DFT results

1. Ag3AlGe2 in P21/m, no. 11: r²SCAN density ρ 7.21 g cm⁻³, signed distance to the hull of all other phases (positive above) 63 meV/atom, cohesive energy 3.31 eV/atom, Fermi-level density of states 0.19 per eV per atom
2. Cu3InO6 in R-3, no. 148: r²SCAN calculated VBM–CBM gap 0.00 eV
3. As4SiZn2 in I41/amd, no. 141: r2SCAN+rVV10 heat of formation -0.17 eV/atom
4. B4F16KRb3 (10-1) in Pm, no. 6: r²SCAN surface formation energy 0.21 J m⁻²